* Cl₂ adsorbed on hydroxylated β-Ga₂O₃(010) with 5.8 terminal OH and 5.8 bridging OH per nm², adsorbed without dissociation, 0.73/nm²: r2SCAN+rVV10 (remark: not checked against measurements) adsorption energy (negative if bound) -0.55 eV
* SiH₂Cl₂ adsorbate on GaN(0001) with H atop three out of four surface Ga atoms, coverage 0.95 per nm², reacted: split into SiH2Cl (on Ga and H) and Cl (on Ga), 1 Si-Cl bond opened: r2SCAN+rVV10 (remark: not checked against measurements; the slab has an unscreened polarization field; other products may be lower) adsorption energy of the reacted state relative to the gas-phase molecule (negative if exothermic) -1.24 eV
* monoclinic HfO2 (P21/c), N on O's site next to Sc on Hf's site, charge +1, spin 1/2, on the O site with 3 Hf at a mean 2.08 Å, about C1 symmetry, nucleus: O with 2 Hf at 2.02 to 2.10 Å and 1 Sc at 2.10 Å, 2.63 Å from the atom with the most spin: r2SCAN on HSE06 geometries ¹⁷O quadrupole coupling constant 0.28 MHz, Voronoi spin population of the atom 0.028 electrons
* GeS₂ (amorphous), reaction Ge-S + NH3 → Ge-NH2 + H-S of one molecule with one Ge-S bond, product state for one 2.14 Å Ge–S bond chosen for a low-energy transition state, attacked Ge bonded to 3 S, leaving S bonded to 2 Ge with a bond angle of 100°: r2SCAN+rVV10 (remark: a learned potential made the glass; the attacked bond doesn't fully break) Bader atomic charge Q of the attacked germanium centre 1.59 e, q_Bader(leaving S) -0.36 e, net atomic charge of the molecule's N from Bader analysis -1.33 e, Bader charge of the transferred hydrogen 0.08 e